Simulation summary

PET-MAD-S 1.6+D3(BJ) (machine-learned potential) predicts that monoclinic hafnium chloride (HfCl₄) [P2/c] ((001) biaxial strain, ε = +2%) has an E_strained − E_unstrained of 1.229 meV atom⁻¹ and a ⟨σ∥⟩ (tension positive) of 0.329 GPa.